Relaxed structures from a DFT study of Zr on Si's site next to interstitial H in SiO2 (P3221)

They can include metastable forms and reference structures, such as a clean host or a free molecule. Learned potentials proposed many of the starting structures, and made any amorphous part.

A periodic cell (HO96Si47Zr, charge -1), relaxed in HSE06:
145
Lattice="-12.2981 4.2602 0 -2.4596 -12.7805 0 7.3788 4.2602 10.8321" pbc="T T T"
Si -6.061 -10.537 0
Si -3.663 -6.243 0.019
Si -11.042 -2.052 0.003
Si -1.145 -2.023 0.006
Si -13.548 -6.094 0.131
O -4.612 -10.243 0.647
O -12.026 -5.948 0.644
O -4.624 -1.806 0.648
O -7.071 2.27 0.597
O -7.112 -5.996 0.662
O -2.215 -6.011 0.681
O -9.591 -1.805 0.652
O -12.015 2.516 0.691
O -7.105 -2.487 1.136
O -2.167 -2.536 1.147
O -4.671 -6.772 1.162
O -9.566 -6.715 1.158
O -12.06 -2.534 1.16
O -4.575 1.685 1.151
O -9.489 1.796 1.216
O -2.15 -10.754 1.411
Si -6.072 1.871 1.742
Si -11.029 -6.5 1.786
Si -6.119 -6.513 1.821
Si -1.202 -6.523 1.827
Si -8.555 -2.268 1.794
Si -3.609 -2.271 1.809
Si -10.958 2.001 1.807
Si -3.677 -10.668 1.888
O -9.04 -3.661 2.437
O -11.488 0.606 2.422
O -11.563 -7.861 2.452
O -6.664 -7.881 2.467
O -1.764 -7.873 2.497
O -4.135 -3.627 2.495
O -6.514 0.494 2.466
O -1.703 0.694 2.46
O -3.511 -1.131 2.945
O -6.006 3.006 2.891
O -10.959 -5.377 2.952
O -6.009 -5.385 2.966
O -1.065 -5.4 2.977
O -8.489 -1.155 2.958
O 1.361 -1.15 2.987
O -3.73 -9.561 3.061
Si -7.621 -8.595 3.556
Si -9.974 -4.284 3.593
Si -5.085 -4.253 3.639
Si -0.106 -4.265 3.594
Si -7.527 -0.028 3.596
Si -2.598 0.012 3.611
Si -10 4.258 3.612
Si -2.69 -8.488 3.669
O -8.705 -7.542 4.13
O -1.027 -3.12 4.245
O -8.443 1.149 4.206
O -3.58 -7.345 4.349
O -10.849 -3.127 4.283
O -6.033 -3.122 4.284
O -3.545 1.103 4.314
O 1.358 1.116 4.285
O -9.037 -4.977 4.705
O 0.849 -4.882 4.74
O -1.597 -0.606 4.711
O -4.23 3.595 4.74
O -1.721 -9.164 4.766
O -4.157 -4.862 4.803
O -6.655 -0.634 4.805
O -9.053 3.632 4.761
Si -8.611 -6.417 5.282
Si 1.358 -6.248 5.42
Si -6.064 -1.987 5.435
Si -1.095 -1.978 5.381
Si -8.528 2.245 5.384
Si 1.267 2.247 5.423
Si -3.655 2.262 5.43
Si -3.654 -6.221 5.501
O -7.075 -6.405 5.729
O 0.353 -1.754 6.045
O -4.581 -1.693 5.983
O -7.082 2.486 6.049
O -2.182 -6 6.111
O -9.5 -1.738 6.096
O 2.717 2.495 6.081
O -2.208 2.555 6.08
O 0.313 -6.727 6.544
O 2.778 -2.534 6.55
O -2.108 -2.427 6.535
O -7.109 5.986 6.525
O -7.029 -2.458 6.642
O 0.246 1.745 6.562
O -4.64 1.764 6.608
O -4.662 -6.707 6.658
Si -6.226 -6.622 7.087
Si -3.593 -2.265 7.14
Si -1.133 -6.521 7.22
Si 1.334 -2.276 7.213
Si -6.103 1.997 7.233
Si -1.193 2.031 7.225
Si 3.759 2 7.209
Si -8.496 -2.233 7.265
O -4.113 -3.667 7.66
O -1.594 -7.941 7.819
O -4.163 4.757 7.799
O -9.028 -3.621 7.87
O 0.799 -3.644 7.869
O -6.623 0.62 7.881
O 3.252 0.631 7.888
O -1.739 0.656 7.856
O -6.53 -5.394 8.034
O -3.552 -1.173 8.343
O -1.047 -5.417 8.387
O 3.842 -5.387 8.442
O 1.414 -1.157 8.371
O -6.07 3.105 8.405
O -1.048 3.135 8.383
O 3.876 3.127 8.352
Si 2.349 -8.524 9.02
Si -0.135 -4.268 9.036
Si -2.645 -0.025 9.003
Si 2.308 0.003 9.033
Si -5.077 4.224 9.011
Si -0.085 4.277 9.004
Zr -5.205 -4.395 9.138
Si -7.558 0.053 9.068
O 3.774 -3.051 9.642
O -0.966 5.445 9.6
O 1.42 -7.378 9.659
O -1.05 -3.116 9.674
O -3.597 1.078 9.688
O 1.348 1.127 9.661
O -5.969 5.385 9.677
O -6.326 -2.975 9.868
H -2.744 6.619 9.897
O -1.679 -0.631 10.144
O 0.789 -4.894 10.199
O 3.213 -0.586 10.231
O -4.16 3.584 10.171
O 0.842 3.629 10.157
O 5.704 3.613 10.193
O -6.65 -0.436 10.308
O -3.705 -4.597 10.424
Si -1.176 -1.999 10.824
Si 1.301 2.249 10.821
Si -1.221 6.593 10.758

A periodic cell (HO96Si47Zr, charge +1), relaxed in HSE06:
145
Lattice="-12.2981 4.2602 0 -2.4596 -12.7805 0 7.3788 4.2602 10.8321" pbc="T T T"
Si -5.99 -10.545 0.015
Si -8.556 -6.314 0.036
Si -3.623 -6.226 0.004
Si -11.011 -2.067 0
Si -6.058 -2.012 0.004
Si -13.521 -6.037 0.142
Si -8.342 2.125 0.08
O -4.535 -10.224 0.621
O -7.088 -6.094 0.631
O -11.981 -5.973 0.62
O -9.553 -1.795 0.627
O -4.601 -1.797 0.649
O -11.956 2.464 0.577
O -2.169 -6.004 0.66
O -6.891 2.287 0.68
O -2.131 -2.546 1.14
O -9.502 1.86 1.128
O -4.62 -6.757 1.158
O -9.576 -6.745 1.205
O -12.02 -2.542 1.164
O -7.079 -2.498 1.152
O -4.447 1.669 1.224
O -2.099 -10.756 1.404
Si -11.032 -6.47 1.836
Si -6.067 -6.522 1.814
Si -1.167 -6.514 1.817
Si -8.538 -2.266 1.787
Si -3.577 -2.269 1.806
Si -10.979 2.01 1.783
Si -3.631 -10.66 1.886
Si -5.896 1.855 1.884
O -11.567 -7.858 2.45
O -9.048 -3.643 2.444
O -11.434 0.608 2.411
O -1.661 0.699 2.441
O -6.579 -7.888 2.492
O -1.727 -7.867 2.489
O -4.107 -3.612 2.517
O -6.468 0.507 2.536
O -6.009 -5.361 2.931
O -8.483 -1.12 2.92
O -3.477 -1.115 2.926
O 1.353 -1.121 2.925
O -10.967 -5.35 2.984
O -1.028 -5.386 2.964
O -5.913 3.03 2.97
O -3.69 -9.556 3.054
Si -7.521 -8.551 3.618
Si -9.973 -4.25 3.617
Si -0.073 -4.254 3.588
Si -5.09 -4.24 3.631
Si -7.547 -0.019 3.622
Si -2.576 0.037 3.59
Si -10.025 4.273 3.613
Si -2.659 -8.474 3.658
O -8.579 -7.475 4.184
O -0.983 -3.078 4.201
O -8.474 1.173 4.177
O -3.562 -7.324 4.316
O -10.859 -3.101 4.3
O -6.045 -3.107 4.275
O -3.536 1.142 4.265
O 1.335 1.138 4.266
O -9.029 -4.932 4.729
O -1.597 -0.573 4.716
O -1.711 -9.138 4.782
O -4.209 -4.865 4.831
O 0.86 -4.857 4.761
O -9.101 3.626 4.765
O -4.146 3.646 4.809
O -6.739 -0.641 4.861
Si -8.582 -6.349 5.339
Si 1.354 -6.231 5.441
Si -6.095 -1.989 5.436
Si -1.08 -1.954 5.35
Si -8.567 2.24 5.39
Si -3.635 2.251 5.436
Si 1.278 2.264 5.42
Si -3.654 -6.227 5.48
O -7.077 -6.233 5.9
O -4.605 -1.646 5.95
O -7.113 2.468 6.039
O -2.2 -5.977 6.126
O -9.498 -1.748 6.123
O 0.342 -1.732 6.061
O -2.19 2.495 6.098
O 2.739 2.498 6.051
O -2.121 -2.441 6.479
O -7.098 6.003 6.543
O 0.301 -6.705 6.569
O 2.742 -2.56 6.553
O -4.659 1.729 6.568
O 0.285 1.762 6.585
O -4.639 -6.763 6.653
O -7.004 -2.506 6.681
Si -6.181 -6.752 7.126
Si -3.582 -2.182 7.069
Si -1.154 -6.52 7.223
Si 1.313 -2.256 7.235
Si -6.122 1.948 7.201
Si -1.166 1.991 7.232
Si 3.755 2.005 7.202
Si -8.492 -2.248 7.284
O -4.148 -3.592 7.621
O -4.192 4.622 7.74
O -1.658 -7.919 7.846
O -6.636 0.559 7.831
O -8.989 -3.655 7.882
O 0.718 -3.589 7.932
O -1.674 0.608 7.874
O 3.254 0.634 7.874
O -6.337 -5.695 8.345
O -3.533 -1.174 8.327
O 3.848 3.14 8.344
O -1.084 -5.444 8.429
O 1.416 -1.141 8.389
O -6.093 3.015 8.412
O -1.077 3.106 8.398
O 3.85 -5.419 8.476
Si 2.351 -8.545 9.017
Zr -5.275 -4.264 8.988
Si -2.603 -0.047 9.011
Si 2.324 0.018 9.035
Si -5.103 4.139 8.993
Si -0.11 4.226 9.011
Si -0.152 -4.305 9.076
Si -7.557 0.054 9.055
O 3.794 -3.038 9.625
O -5.974 5.33 9.636
O 1.448 -7.391 9.681
O -3.55 1.047 9.701
O 1.366 1.152 9.657
O -1.047 5.385 9.671
O -1.214 -3.299 9.804
O -6.299 -2.923 9.846
H -2.837 -4.353 10.139
O -1.656 -0.717 10.132
O -4.145 3.556 10.15
O 0.79 -4.924 10.223
O 3.237 -0.568 10.229
O 0.815 3.642 10.193
O 5.731 3.571 10.159
O -3.677 -4.85 10.26
O -6.619 -0.403 10.298
Si 6.242 2.187 10.794

A periodic cell (HO96Si47Zr, charge -1), relaxed in HSE06:
145
Lattice="-12.2981 4.2602 0 -2.4596 -12.7805 0 7.3788 4.2602 10.8321" pbc="T T T"
O -11.029 -7.722 0.036
Si -11.008 -2.061 0.01
Si -6.061 -2.073 0.01
H -10.306 -8.339 0.189
Si -13.538 -6.016 0.158
O -7.18 2.459 0.546
O -2.155 -6.057 0.595
O -6.949 -5.952 0.566
O -11.959 2.469 0.646
O -4.664 -10.23 0.673
O -4.597 -1.888 0.65
O -9.562 -1.808 0.663
O -12.105 -5.688 0.791
O -4.685 1.752 1.052
O -4.578 -6.791 1.162
O -12.025 -2.543 1.168
O -7.093 -2.512 1.165
O -2.115 -2.549 1.156
O -9.531 1.609 1.225
O -9.36 -6.5 1.271
O -2.196 -10.78 1.36
Si -10.983 -6.58 1.6
Si -6.149 1.99 1.69
Si -1.191 -6.562 1.789
Si -6.041 -6.51 1.778
Si -8.55 -2.291 1.82
Si -3.569 -2.327 1.807
Si -10.972 1.946 1.828
Si -3.699 -10.682 1.878
O -11.459 -7.904 2.449
O -6.628 -7.877 2.39
O -1.771 -7.911 2.449
O -6.608 0.611 2.389
O -1.735 0.673 2.426
O -9.066 -3.659 2.468
O -4.06 -3.691 2.503
O 0.735 -3.665 2.471
O -6.039 3.126 2.835
O -10.904 -5.518 2.931
O -1.125 -5.438 2.947
O -3.512 -1.177 2.936
O -5.966 -5.415 2.96
O -8.458 -1.16 2.968
O 1.41 -1.16 2.951
O -3.727 -9.592 3.068
Si -7.554 -8.553 3.529
Si -2.678 -8.508 3.643
Si -10.011 -4.378 3.573
Si -5.051 -4.278 3.635
Si -0.171 -4.328 3.617
Si -7.512 -0.008 3.569
Si -2.596 -0.028 3.588
Si -9.942 4.257 3.571
O -8.485 -7.461 4.24
O -5.993 -3.117 4.232
O -8.437 1.127 4.234
O 1.401 1.126 4.207
O -3.556 -7.344 4.308
O -10.936 -3.244 4.284
O -1.085 -3.196 4.304
O -3.55 1.04 4.314
O 0.78 -4.989 4.736
O -9.031 -4.944 4.739
O -6.549 -0.614 4.716
O -1.566 -0.641 4.659
O -4.153 3.555 4.654
O -1.719 -9.171 4.758
O -4.176 -4.88 4.844
O -9.051 3.621 4.765
Si 1.294 -6.36 5.41
Si -8.545 -6.329 5.383
Si -6.043 -1.988 5.386
Si -1.079 -1.992 5.375
Si -8.517 2.245 5.39
Si -3.629 2.232 5.396
Si 1.291 2.224 5.368
Si -3.648 -6.255 5.489
O -7.091 -6.131 6.04
O -4.577 -1.766 6.015
O 0.391 -1.76 5.984
O -7.065 2.495 6.038
O -2.179 2.524 6.036
O -2.183 -6.012 6.108
O -9.559 -1.828 6.072
O 2.711 2.493 6.079
O 0.263 1.656 6.474
O -7.114 5.974 6.534
O -4.641 -6.794 6.633
O 0.273 -6.795 6.586
O 2.8 -2.544 6.561
O -7.056 -2.449 6.555
O -2.068 -2.363 6.578
O -4.626 1.776 6.581
Si -1.165 1.938 7.15
Si -6.129 -6.619 7.248
Si -1.169 -6.525 7.249
Si -8.511 -2.266 7.218
Si -3.557 -2.26 7.172
Si 1.342 -2.272 7.181
Si -6.089 1.982 7.214
Si 3.753 1.997 7.204
O -1.762 0.574 7.749
O -3.96 -3.691 7.751
O 0.756 -3.628 7.816
O -6.62 0.594 7.833
O -4.168 4.719 7.794
O -1.705 -7.89 7.902
O -8.967 -3.661 7.877
O 3.24 0.634 7.888
O 1.411 -1.167 8.349
O 3.879 3.13 8.345
O -1.079 -5.39 8.394
O 3.826 -5.4 8.377
O -3.572 -1.175 8.377
O -0.983 2.976 8.356
O -6.058 3.06 8.412
O -6.133 -5.579 8.451
Si 2.374 -8.543 9.015
Si -0.13 -4.246 9.012
Si -7.585 0.046 9.009
Si -2.615 -0.03 8.978
Si 2.311 -0.021 9.028
Si -0.116 4.144 9.038
Si -5.074 4.185 9.015
Zr -4.918 -4.286 9.339
O 3.748 -3.046 9.566
O 1.451 -7.393 9.654
O -1.028 -3.127 9.737
O -3.535 1.091 9.674
O 1.332 1.068 9.682
O -5.969 5.357 9.662
O -1.153 5.092 9.772
O -6.18 -2.92 9.893
O 0.843 -4.885 10.12
O -1.581 -0.603 10.072
O 0.905 3.569 10.146
O 3.239 -0.602 10.212
O -4.15 3.57 10.182
O 5.727 3.586 10.186
O -6.721 -0.416 10.283
Si -1.317 6.404 10.731
Si 1.306 -6.266 10.794
Si 3.757 -2.006 10.803
Si -1.064 -1.925 10.829
Si 6.268 2.213 10.823

A periodic cell (HO96Si47Zr, net moment 1 μB), relaxed in HSE06:
145
Lattice="-12.2981 4.2602 0 -2.4596 -12.7805 0 7.3788 4.2602 10.8321" pbc="T T T"
Si -8.553 -6.263 0.004
Si -3.649 -6.218 0.007
Si -11.047 -2.057 0.011
Si -6.06 -2.011 0.004
Si -13.547 -6.029 0.107
Si -8.464 2.209 0.091
O -4.585 -10.206 0.636
O -12.016 -5.952 0.607
O -9.588 -1.787 0.635
O -11.954 2.478 0.631
O -7.116 -6.009 0.678
O -2.2 -6.001 0.674
O -4.607 -1.816 0.662
O -6.992 2.423 0.685
O -4.655 -6.756 1.148
O -9.587 -6.748 1.141
O -7.102 -2.485 1.138
O -4.532 1.685 1.144
O -12.049 -2.527 1.184
O -2.129 -2.51 1.158
O -9.478 1.676 1.236
O -2.135 -10.762 1.367
Si -11.039 -6.483 1.781
Si -6.094 -6.501 1.823
Si -1.202 -6.516 1.832
Si -8.558 -2.26 1.782
Si -3.579 -2.262 1.822
Si -5.98 1.894 1.81
Si -10.957 1.97 1.809
Si -3.655 -10.661 1.871
O -11.576 -7.852 2.431
O -9.055 -3.644 2.43
O -6.53 0.519 2.439
O -11.509 0.594 2.427
O -1.69 0.699 2.426
O -6.612 -7.874 2.484
O -1.759 -7.873 2.495
O -4.087 -3.617 2.524
O -10.966 -5.362 2.939
O -8.493 -1.137 2.938
O -3.498 -1.108 2.946
O -5.991 -5.361 2.957
O -1.083 -5.402 2.994
O 1.383 -1.153 2.952
O -5.904 2.991 2.976
O -3.7 -9.574 3.06
Si -7.544 -8.566 3.602
Si -9.985 -4.266 3.589
Si -0.122 -4.269 3.611
Si -5.066 -4.239 3.645
Si -7.542 -0.011 3.58
Si -2.578 0.039 3.597
Si -10.004 4.268 3.601
Si -2.676 -8.49 3.671
O -8.641 -7.516 4.15
O -1.026 -3.102 4.246
O -8.458 1.17 4.178
O -3.58 -7.352 4.348
O -10.864 -3.119 4.29
O -6.011 -3.099 4.284
O -3.516 1.146 4.296
O 1.35 1.119 4.28
O -9.044 -4.958 4.697
O -1.569 -0.572 4.694
O -9.049 3.646 4.745
O -1.709 -9.156 4.776
O -4.176 -4.87 4.83
O 0.835 -4.878 4.759
O -6.669 -0.611 4.789
O -4.153 3.652 4.796
Si -8.599 -6.38 5.293
Si 1.35 -6.246 5.432
Si -6.058 -1.952 5.42
Si -1.071 -1.944 5.365
Si -8.527 2.257 5.369
Si -3.621 2.276 5.445
Si 1.282 2.251 5.425
Si -3.654 -6.233 5.5
O -7.07 -6.306 5.781
O 0.374 -1.73 6.034
O -4.576 -1.622 5.958
O -7.07 2.48 6.013
O -2.189 -5.997 6.12
O -9.5 -1.744 6.102
O -2.177 2.544 6.105
O 2.739 2.5 6.064
O 2.788 -2.521 6.543
O -2.094 -2.378 6.522
O -7.091 5.998 6.529
O 0.308 -6.726 6.565
O -7.004 -2.438 6.646
O -4.631 1.767 6.598
O 0.28 1.76 6.588
O -4.655 -6.731 6.672
Si -6.219 -6.694 7.088
Si -3.575 -2.18 7.1
Si -1.138 -6.504 7.232
Si 1.347 -2.254 7.21
Si -6.106 1.983 7.205
Si -1.162 2.027 7.247
Si 3.772 2.014 7.205
Si -8.483 -2.214 7.266
O -4.12 -3.59 7.616
O -4.212 4.682 7.743
O -6.625 0.601 7.845
O -1.628 -7.899 7.866
O -8.968 -3.621 7.876
O 0.797 -3.618 7.867
O 3.265 0.65 7.887
O -1.702 0.655 7.885
O -6.476 -5.55 8.18
O -3.543 -1.146 8.342
O 3.894 3.151 8.34
O -1.059 -5.392 8.393
O 3.842 -5.372 8.447
O 1.428 -1.138 8.371
O -6.112 3.074 8.396
O -1.046 3.138 8.41
Si 2.383 -8.519 9.013
Zr -5.289 -4.261 8.994
Si -0.127 -4.25 9.032
Si -2.626 -0.014 9.022
Si 2.32 0.024 9.032
Si -5.116 4.187 8.994
Si -0.085 4.263 9.039
Si -7.563 0.085 9.053
O 3.776 -3.008 9.611
O 1.462 -7.368 9.654
O -1.069 -3.125 9.685
O -3.596 1.072 9.701
O 1.356 1.151 9.655
O -5.984 5.369 9.659
O -0.993 5.404 9.71
O -6.334 -2.848 9.768
H -3.21 5.701 9.788
O 0.795 -4.889 10.191
O -1.677 -0.632 10.166
O 3.223 -0.554 10.238
O -4.194 3.557 10.156
O 0.859 3.648 10.19
O 5.75 3.609 10.176
O -6.655 -0.363 10.318
O -4.092 -4.919 10.365
Si 1.354 -6.26 10.818
Si 6.257 2.225 10.822
